DFT results

| Crystal | Space group | Functional | Volume [Å³/atom] |
|---|---|---|---|
| trigonal AlGa₄InP₆ | P3m1 | r2SCAN | 21.2 |